| Crystal | Symmetry | Case | Theory | Remark | Result |
|---|---|---|---|---|---|
| GaN | - | complex formed by In on the Ga site and Si on the Ga site, charge +1, C1 symmetry, local vibrational mode: the 6th highest of 7, in a phonon gap | r2SCAN meta-GGA | - | vibration angle of the defect's Si atom with respect to the c-axis 89 deg |
| interstitial C at the coincidence interface of Al-terminated θ-CuAl2(001) with TiN(001) | - | preferred site, area per solute 0.72 nm², surface cell ratio 1:4, relative rotation 0°, residual TiN strain 0.3% / 0.3% | r2SCAN meta-GGA | an idealized interface, with no sites tried inside the TiN | atomic volume of the C solute (Voronoi) 11.2 Å3 |
| Si(100)-(2×1), with one H on each dimer atom | - | band of the bend of SiH bonded to three Si (12 modes per cell) at the reacting site before the step Si-H* + Ru(EtCp)(dmpd) → Si-Ru(EtCp)* + Hdmpd (dmpd = 2,4-dimethylpentadienyl), 1.2 nm² cell | r2SCAN+rVV10 | - | intensity-weighted harmonic frequency ΣI_iω_i/ΣI_i 622 cm^-1; harmonic frequency with H replaced by D 457 cm^-1 |
| antipolar o-ZrO2 (Pbca) with 3.12% of cation sites occupied by Sc and 3.12% by V | - | 0 GPa, Zr30ScVO64 quasirandom supercell, single configuration | HSE06 on r2SCAN+rVV10 geometries | not checked against measurements | highest occupied state relative to that of the ferroelectric Pca2_1 phase (anion alignment) -0.14 eV; conduction band minimum relative to that of the polar Pca21 phase (aligned at the anions) -0.18 eV |
| reaction of SiH2IN(CH3)2 with HI to form SiHI2N(CH3)2 and H2 in the gas phase | - | - | ωB97X-D3(BJ) | - | ΔS‡(298 K, 1 bar) relative to separated reactants on the singlet surface -140.2 J/(mol K); change in zero-point energy on going from the free reactants to the singlet transition state 4.3 kJ/mol |
| hydroxylated α-Al2O3(0001) surface with 15.3 bridging OH groups per nm² | - | C atom (in C2H6Ga; bonded to 3 H and Ga; one of 2 alike) of the adsorbed product of the step O-H* + GaMe3 → O-GaMe2* + CH4, surface concentration Γ = 0.73 nm⁻² | PBEsol ΔSCF on r2SCAN+rVV10 geometries | not checked against measurements; the product may have lower forms | C 1s binding energy shift with respect to C bound to 3 H and one Ga in gaseous trimethylgallium -2.01 eV |
| InP | F-43m | ordered alloy with Ga on 1 of 8 In sites, neutral In7GaP8 cell of symmetry F-43m, in tension along [111], other stresses relaxed | HSE06 on r2SCAN geometries | on a coarse k-mesh that may miss the band edges | bandgap between the highest occupied and lowest unoccupied states at the maximum of the r2SCAN stress–strain curve (zero if the guest species contributes free carriers) 0.34 eV |
| TEGa on the clean Cu(100) surface | - | undissociated, 0.99 molecules/nm² | r2SCAN+rVV10 | partly dissociated, with a bond stretched by over 18% | surface deformation energy 0.13 eV; adsorbate deformation energy 2.04 eV; adsorbate-surface interaction energy relative to the deformed fragments -3.75 eV; Ec^nl contribution to E_ads -0.76 eV |
| Ru | P63/mmc | ordered alloy with Y substituting for 1 of 16 Ru atoms, neutral Ru15Y supercell, space group P-6m2, uniaxial tension along [0001], all other stress components relaxed | r2SCAN meta-GGA | run without spin, though a magnetic state lies lower at the highest stress | ε_trans along [2-1-10] at ε_axial = +15% -2.8 %; ε_trans along [2-1-10] at ε_axial = +17.5% -3.2 %; ε_trans along [2-1-10] at ε_axial = +20% -3.6 % |
| AlN (P63mc) with Sn on 2.78% of the Al sites (1.3×10²¹ cm⁻³) | - | periodic array of neutral dopants, at the undoped r2SCAN lattice, no spin-orbit coupling | TASK on r2SCAN geometries | not checked against measurements | total magnetic moment per dopant 1 μ_B; atom-resolved magnetic moment M(Sn) 0.21 μ_B; magnetization on the sites adjacent to Sn 0.47 μ_B |
| ordered Ga0.875Al0.125As | F-43m | Rh on the Ga site, ordered-alloy cell, site 4a, As coordination number 4, mean interatomic distance to these As atoms 2.46 Å | HSE06 hybrid DFT | - | nearest-neighbour Rh–As distance, charge state +1 2.37 Å; Rh dopant offset from the lattice site at q = +1 0.00 Å; nearest-neighbour Rh–As distance, charge state 0 2.36 Å; Rh dopant offset from the lattice site at q = 0 0.12 Å; nearest-neighbour Rh–As distance, charge state -1 2.36 Å; Rh dopant offset from the lattice site at q = -1 0.10 Å |
| O-covered Mo(110) (2×1, 0.5 ML, threefold hollows) | - | band of the up-and-down vibration of H bonded to three Mo (mixed with the in-plane vibration of H bonded to three Mo; one mode per cell) at the reacting site after the step N2H4 → NHNH2* + H* (N2H4 dissociates at a bond to H), supercell cross-section 1.1 nm² | rev-vdW-DF2 | such values missed their lab check in r2SCAN+rVV10; the product may have lower forms | vibrational frequency in the harmonic approximation 1442 cm^-1 |
| Ru2Al3 | I4/mmm | Mn migration by the vacancy mechanism, on Al's site, paired with a vacancy of Al, rich limits set by the pure elements or spontaneous vacancies, ignoring other compounds | r2SCAN meta-GGA | this method missed its lab check; an upper bound; diffusion in real samples may be far faster | Q with thermal equilibrium vacancies (Ru-rich limit) 2.91 eV; Q with thermal equilibrium vacancies (Al-rich limit) 4.19 eV |
| surface reaction Mo(PF3)3* → Mo(PF3)2* + PF3* on tetragonal MoSi2(110) (Mo/Si termination) | - | - | harmonic transition-state theory on optB88-vdW//rev-vdW-DF2 | the same calculation in rev-vdW-DF2 missed its lab check on barriers; a ligand is bound by another atom than usual; no saddle, and the path may rise further | log10 of the forward rate coefficient in s⁻¹ at 200 °C 11.3; log10 of the forward rate coefficient in s⁻¹ at 300 °C 11.5; log10 of the forward rate coefficient in s⁻¹ at 400 °C 11.7; log10 of the reverse reaction rate per site in s⁻¹ at unit coverages and 300 °C 12.1 |
| GaAs | - | interstitial As, total magnetic moment 1 μB for q = 0 and 0 μB for q = -1, metastable configuration at q = 0 | DD-r2SCAN | - | (−1/0) level relative to the valence band maximum 0.92 eV; (−1/0) level's depth below the conduction band minimum 0.43 eV |
| MoP | P-6m2 | Si on Mo's site | RPBE on r2SCAN geometries | not checked against measurements | dissolution energy of Si with elemental bulk Si and Mo as reference states 3.70 eV |
| 4H-SiC | P63mc | Pd on the C site, 4H, C h-site, charge state 0, defect density 1e20 cm-3, isotropic average | r2SCAN + T-matrix and Boltzmann transport | this method missed its lab check | LTC at 300 K with the defect modelled solely by its mass difference ΔM 165 W/mK; κL (300 K, defect IFC perturbation only) 216 W/mK |
| Si(CH3)(OH)2–OSiH3 + H3PO4 (aqueous Si–O cleavage, low-k organosilicate cluster model) | - | associative pathway, 2 additional explicit waters, etchant concentration 1 mol/L | LC-ωPBE-D3(BJ)/SMD//B3LYP-D4 | this method missed its lab check; the change with temperature is unreliable | log10 k (Eyring, per bond, k in s⁻¹, 80 °C, 1 M etchant) 0.4; log10 k (Eyring, per bond, k in s⁻¹, 160 °C, 1 M etchant) 1.0 |
| additional Sc atom in porous low-k organosilicate (SiCOH) containing two CH3 groups for every three Si | - | charge 0 e, most stable site in each amorphous cell, cell-averaged | r2SCAN meta-GGA | the glass is a bond-switching model | Bader charge of Sc 1.92 e; total magnetisation 1 μ_B |
| a single Hf adatom at a B step (with a triangular microfacet) of Pd(111) | - | - | RPBE | the same calculation in r2SCAN+rVV10 missed its lab check on metal adatoms; the adatom is metastable, as it's lower once it enters or rearranges the surface; the slab's magnetism may be an artefact | adsorption energy at the step foot, relative to the free atom (negative = bound) -7.935 eV |
| Ti2AlC | P63/mmc | vacancy-assisted vanadium migration, begun from V on an Al site and an Al vacancy, lowest pair configuration with V relocated to an Ti site | r2SCAN meta-GGA | - | Bader charge on V in the most stable configuration 0.96 e; local magnetic moment on V in the most stable configuration 0.15 μ_B; ΔV_rel (ground state) -3.6 Å3; shortest V–C interatomic distance in the most stable configuration 2.04 Å |
| HfZrO4 | Cmmm | W on Hf's site | r2SCAN meta-GGA | - | nearest-neighbour W–O distance, charge state -3 2.01 Å; W dopant offset from the lattice site at q = -3 0.25 Å |
| Nb substituting for one Ir atom at a depth of 2.3 Å in Al/Ir-terminated IrAl(110) | - | - | r2SCAN+rVV10 on rescaled rev-vdW-DF2 geometries | the same calculation in rev-vdW-DF2 missed its lab check on pure metals | substitutional formation energy E_form (Nb supplied by solid niobium, Ir removed to solid iridium) 1.69 eV; solute segregation energy (zero at the corresponding site 4.4 Å deep, negative where this site is more stable) -1.31 eV |
| SiCl3 on Si-terminated Mo3Si(110) with 5.9 preadsorbed Si atoms per nm² | - | cell cross-section 1.35 nm^2 | r2SCAN+rVV10//rev-vdW-DF2 | the same calculation in rev-vdW-DF2 missed its lab check on clean surfaces | formation energy taking HCl(g), SiH4(g) and H2(g) as reference states -2.97 eV; weakening of adsorption relative to the clean surface (positive if weaker) 0.78 eV |
| V_O + Cl near the interface of o-Hf0.5Zr0.5O2(100) on amorphous Al2O3 | - | 0.0 angstroms inside the Al2O3 (amorphous) from interface 1 | HSE06 hybrid DFT | one site in one model; shallow levels aren't counted | most stable charge state for EF at the valence band maximum of orthorhombic Hf0.5Zr0.5O2 3 e; equilibrium defect charge state for EF at the orthorhombic Hf0.5Zr0.5O2 CBM -2 e |
| gas-phase reaction TaMe5 + H2S → TaMe4(SH) + CH4 | - | - | transition-state theory on CCSD(T)//PBE0-D3(BJ) | not checked against measurements; the barrier from the reactants' complex may be much higher | log10 of the reaction frequency per molecule (s⁻¹) in 100 Pa of co-reactant at 200 °C -1.6; log10 of the reaction frequency per molecule (s⁻¹) in 100 Pa of co-reactant at 300 °C -1.1; log10 of the reaction frequency per molecule (s⁻¹) in 100 Pa of co-reactant at 400 °C -0.7 |
| non-polar orthorhombic (Pbcn) HfO2 with Sr on 3.12% of the cation sites and W on 3.12% of the cation sites | - | stress-free, one quasi-random Hf30SrWO64 cell | HSE06 on r2SCAN+rVV10 geometries | not checked against measurements | computed bandgap energy (counting any defect levels) 4.48 eV |
| a-In-Zn-O (cation ratio In:Zn = 1:1) | - | O atom (bonded to 1 In and 2 Zn at 1.93 to 2.05 Å), defect-free, melt-quenched sample 6 | LAK on r2SCAN geometries | such values missed their lab check; a learned potential made the glass | nuclear quadrupole coupling constant C_Q of ¹⁷O -1.93 MHz |
| RuSi | Pm-3m | interstitial Sb | PBEsol on r2SCAN geometries | not checked against measurements; it pushes an atom of Si off its site | heat of solution of Sb from bulk antimony 8.91 eV |
| a free-standing (001) film of 6 cation layers cut from α-PbO2-type (Pbcn) GeO2 | - | indexed on a 4.3 × 5.3 × 4.8 Å cell, 2×1 cell, with 2 H2O taken up on each face per 46 Å² cell | LDA on r2SCAN+rVV10 geometries | the same calculation in r2SCAN+rVV10 missed its lab check | surface energy γ (mean of both faces, relative to the crystal and free H2O at 0 K) 0.29 J m-2; reaction energy per H2O taken up by the bare film (negative if exothermic) -1.835 eV |
| the reaction Ti(N(CH3)2)3(Cp)* + H* → Ti(N(CH3)2)3* + CpH* on Si/Ti-terminated C54-TiSi2(131) (axes a < b < c) | - | - | harmonic transition-state theory on rev-vdW-DF2 | this method missed its lab check on barriers; only an estimate, as no saddle converged | log10 of the reverse reaction rate per site in s⁻¹ at unit coverages and 300 °C -6.0 |
| Mg/Ta co-substituted Pca2₁ ZrO2 (Mg on 6.25% of cation sites, Ta on 12.5% of cation sites) | - | stress-free cell, one SQS of composition Zr26Ta4Mg2O64, uniform +P to -P reversal, polar ↔ spacer layers | r2SCAN+rVV10 | not checked against measurements | total energy change on polarization reversal with the dopant configuration frozen 0.3 meV per formula unit; Ps = ΔP/2 along the c axis 52.3 μC/cm2 |